DFT results

## isolated slab with 6 metal-atom layers built from bulk ferroelectric Pca21 HfO2 in the (001) orientation, polar direction c, 1×2 lateral cell, positive face capped with 2 OH⁻ and negative face with 2 H⁺, 1 Ba atoms on the Hf sublattice and 1 vacant O site per 52 Å² cell, dopants confined to the outermost cation layer of the positive-polarity face
r²SCAN+rVV10 results
remark: not checked against measurements
⟨ECoN⟩ of Ba: 7.2
average nearest-neighbor bond length of Ba: 2.777 Å
average atoms-in-molecules (AIM) charge on barium: 1.64 e
minimum distance between Ba and the oxygen vacancy: 2.46 Å
change in bond vectors far from the dopant atoms (mean): 0.02 Å